WC predicts that Fe2Co2PtNi (space group P-3m1) has a net moment of 1.61 μB per atom.
MVS gives DyNi2Si2 (space group I4/mmm) a net moment of 1.01 μB per atom.
HISS gives a (100)-oriented surface of Sr2CoTcO6 (space group I4/m) (5.5 Å slab) (remark: not the ground state) a net moment of 0.20 μB per atom.
GAM predicts that a (010)-oriented surface of VTaO4 (space group P21/c) (4.7 Å slab) has a net moment of 0.33 μB per atom.
BEEF-vdW gives Co2TlSe2 (space group I4/mmm) a net moment of 0.35 μB per atom.
BEEF-vdW gives Fe8Ga (space group I4/mmm) a net moment of 2.11 μB per atom.
r2SCAN meta-GGA gives a (110)-oriented surface of HfCoNiIn (space group F-43m) (4.4 Å slab) a net moment of 0.14 μB per atom.
r2SCAN meta-GGA gives a (11-20)-oriented surface of Mn2SnF6 (space group P-31m) (5.5 Å slab) a net moment of 1.11 μB per atom.
DFT (PBEsol) predicts that a (110) film of Fe4IrAl5 (about 8 Å thick, with Zn for the outermost Al) has a net moment of 0.78 μB per atom.
HSE06 hybrid DFT predicts that a (001)-oriented surface of Mg4VO5 (space group I4/m) (8.5 Å slab) (remark: not the ground state) has a net moment of 0.30 μB per atom.
r2SCAN+SOC gives the (111) surface of Rb2ReI6 (space group Fm-3m) (6.5 Å film) (remark: not the ground state) a net moment of 0.33 μB per atom.
DFT-LDA predicts that CrCoPt2 (space group I4/mmm) (remark: not the ground state) has a net moment of 0.69 μB per atom.
HSE06 hybrid DFT gives Sr8RuIrO12 (space group R-3) a net moment of 0.14 μB per atom.
HSE06 hybrid DFT gives the (10-10) surface of FeIrGa (space group P-62m) (16.4 Å film) a net moment of 1.24 μB per atom.
MS2 gives TaVSi (space group P-62m) a net moment of 0.41 μB per atom.
EV93 predicts that a (001)-cut slab of ScTiIr (slab thickness of about 8 Å, indexed in the ordered cell, Sc atoms nearest the surface replaced with La) has a net moment of 0.20 μB per atom.